Calculated properties

scalar-relativistic MP2 predicts that an isolated neutral Mg–Co atom pair (ΔE = E_pair − ΣE_atom, lowest electronic state identified) (remark: not checked against measurements) has an interaction energy (1 Å apart) of 52.04 eV, an interaction energy (1.2 Å apart) of 19.99 eV, an interaction energy (1.6 Å apart) of 4.439 eV, an interaction energy (2 Å apart) of 0.258 eV and an interaction energy (2.2 Å apart) of -0.392 eV.
scalar-relativistic ωB97M-V predicts that an isolated neutral Xe–Pb atom pair (ΔE = E_pair − ΣE_atom, lowest electronic state identified) (remark: not checked against measurements) has an interaction energy (0.9 Å apart) of 615.4 eV, an interaction energy (1 Å apart) of 393.9 eV and an interaction energy (1.1 Å apart) of 256.3 eV.
scalar-relativistic PBE0 predicts that an isolated neutral F–Ar atom pair (ΔE = E_pair − ΣE_atom, lowest electronic state identified) (remark: not checked against measurements) has an interaction energy (0.35 Å apart) of 1061.8 eV, an interaction energy (0.4 Å apart) of 775.6 eV, an interaction energy (0.45 Å apart) of 587.1 eV, an interaction energy (0.5 Å apart) of 449.6 eV, an interaction energy (0.6 Å apart) of 254.2 eV and an interaction energy (0.7 Å apart) of 142.8 eV.
scalar-relativistic CCSD(T) gives an isolated neutral Cu–Hf atom pair (ΔE = E_pair − ΣE_atom, lowest electronic state identified) (remark: not checked against measurements; lacks spin-orbit coupling, which matters here; less sure, as one determinant describes the pair poorly) an interaction energy (1 Å apart) of 140.5 eV, an interaction energy (1.1 Å apart) of 85.73 eV, an interaction energy (1.2 Å apart) of 52.56 eV and an interaction energy (2 Å apart) of -0.068 eV.
scalar-relativistic CCSD(T) gives an isolated pair of neutral K and Sn atoms (lowest electronic state found, relative to the separate atoms) (remark: not checked against measurements) an interaction energy (2.2 Å apart) of 2.172 eV, an interaction energy (2.4 Å apart) of 0.499 eV, an interaction energy (2.6 Å apart) of -0.483 eV and an interaction energy (2.8 Å apart) of -1.020 eV.
scalar-relativistic Hartree-Fock gives an isolated neutral Be–Re atom pair (ΔE = E_pair − ΣE_atom, lowest electronic state identified) (remark: not checked against measurements) an interaction energy (0.15 Å apart) of 8812.1 eV, an interaction energy (0.2 Å apart) of 4854.1 eV, an interaction energy (0.25 Å apart) of 2951.9 eV, an interaction energy (0.3 Å apart) of 1931.2 eV, an interaction energy (0.35 Å apart) of 1319.0 eV and an interaction energy (0.4 Å apart) of 923.9 eV.
scalar-relativistic MP2 gives an isolated pair of neutral Be and Fe atoms (lowest electronic state found, relative to the separate atoms) (remark: not checked against measurements; less sure, as one determinant describes the pair poorly; far from CCSD(T), as second order isn't enough) an interaction energy (1.5 Å apart) of 0.811 eV.
scalar-relativistic r2SCAN predicts that an isolated neutral Li–Ga atom pair (ΔE = E_pair − ΣE_atom, lowest electronic state identified) (remark: not checked against measurements) has an interaction energy (0.07 Å apart) of 11313.7 eV, an interaction energy (0.1 Å apart) of 6625.2 eV, an interaction energy (0.125 Å apart) of 4621.0 eV, an interaction energy (0.15 Å apart) of 3366.0 eV, an interaction energy (0.2 Å apart) of 1924.1 eV and an interaction energy (0.25 Å apart) of 1180.9 eV.
scalar-relativistic r2SCAN predicts that an isolated neutral Sn–Lu atom pair (ΔE = E_pair − ΣE_atom, lowest electronic state identified) (remark: not checked against measurements) has an interaction energy (0.9 Å apart) of 420.6 eV, an interaction energy (1 Å apart) of 265.8 eV, an interaction energy (1.1 Å apart) of 173.2 eV, an interaction energy (1.2 Å apart) of 114.7 eV, an interaction energy (1.3 Å apart) of 76.37 eV and an interaction energy (1.4 Å apart) of 50.73 eV.
scalar-relativistic LDA predicts that an isolated neutral C–Au atom pair (ΔE = E_pair − ΣE_atom, lowest electronic state identified) (remark: not checked against measurements) has an interaction energy (1.1 Å apart) of 23.87 eV, an interaction energy (1.2 Å apart) of 11.95 eV, an interaction energy (1.3 Å apart) of 4.676 eV, an interaction energy (1.4 Å apart) of 0.298 eV, an interaction energy (1.5 Å apart) of -2.238 eV and an interaction energy (1.6 Å apart) of -3.604 eV.
scalar-relativistic MP2 gives an isolated neutral Zr–Mo atom pair (ΔE = E_pair − ΣE_atom, lowest electronic state identified) (remark: not checked against measurements) an interaction energy (1.1 Å apart) of 108.7 eV, an interaction energy (1.2 Å apart) of 63.80 eV and an interaction energy (1.3 Å apart) of 35.87 eV.
scalar-relativistic MP2 predicts that an isolated pair of neutral Br and Hf atoms (lowest electronic state found, relative to the separate atoms) (remark: not checked against measurements; lacks spin-orbit coupling, which matters here; less sure, as one determinant describes the pair poorly) has an interaction energy (2 Å apart) of -1.939 eV and an interaction energy (2.2 Å apart) of -3.782 eV.
scalar-relativistic ωB97M-V gives an isolated pair of neutral Y and W atoms (lowest electronic state found, relative to the separate atoms) (remark: not checked against measurements; lacks spin-orbit coupling, which matters here) an interaction energy (1.8 Å apart) of 2.606 eV, an interaction energy (2 Å apart) of -0.411 eV and an interaction energy (2.2 Å apart) of -1.196 eV.
scalar-relativistic MP2 predicts that an isolated neutral N–Ag atom pair (ΔE = E_pair − ΣE_atom, lowest electronic state identified) (remark: not checked against measurements) has an interaction energy (0.45 Å apart) of 917.6 eV, an interaction energy (0.5 Å apart) of 681.9 eV, an interaction energy (0.6 Å apart) of 374.1 eV, an interaction energy (0.7 Å apart) of 208.5 eV, an interaction energy (0.8 Å apart) of 120.5 eV and an interaction energy (0.9 Å apart) of 71.98 eV.
scalar-relativistic ωB97M-V predicts that an isolated neutral Kr–Ir atom pair (ΔE = E_pair − ΣE_atom, lowest electronic state identified) (remark: not checked against measurements; lacks spin-orbit coupling, which matters here) has an interaction energy (1.8 Å apart) of 6.122 eV, an interaction energy (2 Å apart) of 2.180 eV, an interaction energy (2.2 Å apart) of 0.825 eV, an interaction energy (2.4 Å apart) of 0.521 eV, an interaction energy (2.6 Å apart) of 0.274 eV and an interaction energy (2.8 Å apart) of 0.135 eV.
scalar-relativistic Hartree-Fock predicts that an isolated neutral Mg–Ni atom pair (ΔE = E_pair − ΣE_atom, lowest electronic state identified) (remark: not checked against measurements) has an interaction energy (1.6 Å apart) of 6.752 eV, an interaction energy (1.8 Å apart) of 4.048 eV, an interaction energy (2 Å apart) of 2.681 eV and an interaction energy (2.2 Å apart) of 2.001 eV.
scalar-relativistic LDA predicts that an isolated neutral Li–Te atom pair (ΔE = E_pair − ΣE_atom, lowest electronic state identified) (remark: not checked against measurements) has an interaction energy (1.4 Å apart) of 6.516 eV, an interaction energy (1.5 Å apart) of 3.783 eV, an interaction energy (1.6 Å apart) of 1.801 eV, an interaction energy (1.8 Å apart) of -0.625 eV and an interaction energy (2 Å apart) of -2.088 eV.
scalar-relativistic LDA gives an isolated neutral Si–Sr atom pair (ΔE = E_pair − ΣE_atom, lowest electronic state identified) (remark: not checked against measurements) an interaction energy (0.2 Å apart) of 9947.4 eV, an interaction energy (0.25 Å apart) of 6138.3 eV, an interaction energy (0.3 Å apart) of 3992.9 eV, an interaction energy (0.35 Å apart) of 2736.0 eV, an interaction energy (0.4 Å apart) of 1963.3 eV and an interaction energy (0.45 Å apart) of 1454.1 eV.
scalar-relativistic MP2 gives an isolated neutral Be–Rb atom pair (ΔE = E_pair − ΣE_atom, lowest electronic state identified) (remark: not checked against measurements) an interaction energy (2.4 Å apart) of 1.216 eV, an interaction energy (2.6 Å apart) of 0.822 eV, an interaction energy (2.8 Å apart) of 0.465 eV and an interaction energy (3 Å apart) of 0.237 eV.
scalar-relativistic r2SCAN gives an isolated neutral O–Pt atom pair (ΔE = E_pair − ΣE_atom, lowest electronic state identified) (remark: not checked against measurements) an interaction energy (0.5 Å apart) of 937.0 eV, an interaction energy (0.6 Å apart) of 507.1 eV and an interaction energy (0.7 Å apart) of 280.1 eV.
scalar-relativistic LDA predicts that an isolated pair of neutral Br and Te atoms (lowest electronic state found, relative to the separate atoms) (remark: not checked against measurements) has an interaction energy (2.2 Å apart) of -2.796 eV and an interaction energy (2.4 Å apart) of -3.375 eV.
scalar-relativistic Hartree-Fock predicts that an isolated neutral He–La atom pair (ΔE = E_pair − ΣE_atom, lowest electronic state identified) (remark: not checked against measurements) has an interaction energy (0.8 Å apart) of 68.52 eV, an interaction energy (0.9 Å apart) of 45.38 eV, an interaction energy (1 Å apart) of 31.05 eV, an interaction energy (1.1 Å apart) of 21.77 eV, an interaction energy (1.2 Å apart) of 15.46 eV and an interaction energy (1.3 Å apart) of 10.99 eV.
scalar-relativistic r2SCAN predicts that an isolated neutral Fe–Te atom pair (ΔE = E_pair − ΣE_atom, lowest electronic state identified) (remark: not checked against measurements) has an interaction energy (2.2 Å apart) of -2.737 eV.
scalar-relativistic r2SCAN predicts that an isolated pair of neutral F and Tc atoms (lowest electronic state found, relative to the separate atoms) (remark: not checked against measurements; r2SCAN's free Tc atom has a configuration that isn't the lowest in CCSD(T)) has an interaction energy (1.4 Å apart) of 1.648 eV, an interaction energy (1.5 Å apart) of -1.509 eV and an interaction energy (1.6 Å apart) of -3.273 eV.
scalar-relativistic LDA gives an isolated neutral H–La atom pair (ΔE = E_pair − ΣE_atom, lowest electronic state identified) (remark: not checked against measurements) an interaction energy (0.25 Å apart) of 744.9 eV, an interaction energy (0.3 Å apart) of 498.4 eV, an interaction energy (0.35 Å apart) of 347.2 eV, an interaction energy (0.4 Å apart) of 251.4 eV, an interaction energy (0.45 Å apart) of 187.9 eV and an interaction energy (0.5 Å apart) of 143.6 eV.
scalar-relativistic r2SCAN predicts that an isolated neutral V–La atom pair (ΔE = E_pair − ΣE_atom, lowest electronic state identified) (remark: not checked against measurements) has an interaction energy (0.3 Å apart) of 8104.4 eV, an interaction energy (0.35 Å apart) of 5472.4 eV, an interaction energy (0.4 Å apart) of 3856.2 eV, an interaction energy (0.45 Å apart) of 2775.6 eV, an interaction energy (0.5 Å apart) of 1994.2 eV and an interaction energy (0.6 Å apart) of 1071.2 eV.
scalar-relativistic r2SCAN predicts that an isolated neutral O–Lu atom pair (ΔE = E_pair − ΣE_atom, lowest electronic state identified) (remark: not checked against measurements) has an interaction energy (1.1 Å apart) of 22.78 eV, an interaction energy (1.2 Å apart) of 10.68 eV, an interaction energy (1.3 Å apart) of 3.008 eV, an interaction energy (1.4 Å apart) of -1.844 eV and an interaction energy (1.5 Å apart) of -4.776 eV.
scalar-relativistic CCSD(T) predicts that an isolated pair of neutral H and Rh atoms (lowest electronic state found, relative to the separate atoms) (remark: not checked against measurements) has an interaction energy (0.25 Å apart) of 591.6 eV, an interaction energy (0.3 Å apart) of 407.0 eV, an interaction energy (0.35 Å apart) of 286.9 eV, an interaction energy (0.4 Å apart) of 204.4 eV, an interaction energy (0.45 Å apart) of 146.7 eV and an interaction energy (0.5 Å apart) of 106.1 eV.
scalar-relativistic MP2 predicts that an isolated pair of neutral Sc and Tl atoms (lowest electronic state found, relative to the separate atoms) (remark: not checked against measurements; lacks spin-orbit coupling, which matters here; less sure, as one determinant describes the pair poorly) has an interaction energy (2 Å apart) of 3.737 eV.
scalar-relativistic CCSD(T) predicts that an isolated pair of neutral P and Mn atoms (lowest electronic state found, relative to the separate atoms) (remark: not checked against measurements) has an interaction energy (0.2 Å apart) of 7228.3 eV, an interaction energy (0.25 Å apart) of 4630.5 eV, an interaction energy (0.3 Å apart) of 3037.7 eV, an interaction energy (0.35 Å apart) of 2056.9 eV, an interaction energy (0.4 Å apart) of 1445.6 eV and an interaction energy (0.45 Å apart) of 1046.9 eV.
scalar-relativistic PBE0 predicts that an isolated neutral Na–Y atom pair (ΔE = E_pair − ΣE_atom, lowest electronic state identified) (remark: not checked against measurements) has an interaction energy (1.8 Å apart) of 5.000 eV, an interaction energy (2 Å apart) of 2.656 eV, an interaction energy (2.2 Å apart) of 1.413 eV, an interaction energy (2.4 Å apart) of 0.701 eV, an interaction energy (2.6 Å apart) of 0.296 eV and an interaction energy (2.8 Å apart) of 0.052 eV.
scalar-relativistic PBE0 predicts that an isolated neutral Na–Sn atom pair (ΔE = E_pair − ΣE_atom, lowest electronic state identified) (remark: not checked against measurements) has an interaction energy (1.2 Å apart) of 40.33 eV, an interaction energy (1.3 Å apart) of 26.84 eV, an interaction energy (1.4 Å apart) of 18.27 eV, an interaction energy (1.5 Å apart) of 12.65 eV, an interaction energy (1.6 Å apart) of 8.823 eV and an interaction energy (1.8 Å apart) of 4.140 eV.